We ran PBEsol on a sheet of Sb2Te3 and found that its valence band maximum below the vacuum level is 4.94 eV.
When a freestanding sheet of MoWS<sub>4</sub> in C2/m (2 layers thick) is calculated with optB86b-vdW, the valence band maximum below the vacuum level is 5.52 eV.
When ZnHg<sub>3</sub>Se<sub>2</sub>TeS in Pm is calculated with LDA, the atomic volume is 27.0 Å3/atom.
When VCrPt4 in C2/m is calculated with MACE-MPA-0 (machine-learned potential) (remark: not the ground state; without LO-TO splitting), the highest-frequency Γ mode without LO–TO splitting is 241 1/cm.
When Zn<sub>6</sub>CdMgO<sub>8</sub> in Imm2 is calculated with PBE+D3(BJ), the computed bandgap energy is 0.87 eV.
We ran PBEsol on Ni<sub>5</sub>Pd<sub>2</sub> in C2/m and found that its a is 8.071 angstrom, its length of lattice vector b is 3.577 angstrom, its lattice parameter c is 5.722 angstrom, its D<sub>calc</sub> is 10.28 g/cc, its mean nearest-neighbor separation is 2.518 angstrom and its lattice parameter β (conventional cell) is 98.17 deg.
When HgBaO<sub>2</sub> in R-3m is calculated with HSE06@PBE, the computed widest band gap in the vicinity of the Fermi level is 4.045 eV and the computed occupied-unoccupied gap is 4.045 eV.
When the Cu<sub>2</sub>BaS<sub>2</sub> (100) surface in I4/mmm (3.9 Å thick) is calculated with PBEsol, the mean nearest-neighbor separation is 2.351 angstrom, the separation of the film's two opposite outermost atomic planes is 4.283 angstrom and the minimum interatomic distance is 2.195 angstrom.
When the ZnSeO<sub>4</sub> (001) surface in P2/c (4.8 Å thick) is calculated with HSE06@PBE (remark: doubtful: the cells may differ in a second way, such as a distortion that only some of them made, so their differences needn't come from the stated change), the computed bandgap energy is 4.88 eV.
When the 2H-SiC (10-10) surface in P6<sub>3</sub>mc (slab thickness 10.7 Å, H-passivated) is calculated with r²SCAN+rVV10, the conduction band minimum below the vacuum level is 2.04 eV.
We ran PBE on neutral interstitial H (H<sub>i</sub>) in Ni in I4/mmm ((001) biaxial strain ε = +1.5%, 27-atom cell, relative to the pure elements) and found that its E<sub>f</sub> is 0.06 eV.
When the orthorhombic SnAg<sub>3</sub> (100) surface (9.8 Å thick) is calculated with PBE, the surface energy is 0.56 J/m^2.